{"compound": "Nb at the coincidence interface of Ru(0001) with β-Si3N4(0001)", "system": "most stable solute position, Γ = 1/1.58 atoms/nm², 25:3 interface supercell, twisted by 30°, Si3N4 lattice strained 2.6% and 2.6%", "method": "DFT-r2SCAN", "remark": "an idealized interface, with no sites tried inside the Si3N4", "distance between the niobium solute and its closest nitrogen neighbor [Å]": 2.07, "distance between the niobium solute and its closest ruthenium neighbor [Å]": 2.67, "q_Bader of the Nb solute [e]": 1.49, "local magnetic moment of the Nb solute from Hirshfeld analysis [μ_B]": 0.00, "site volume of the Nb solute from Voronoi tessellation [Å³]": 15.2}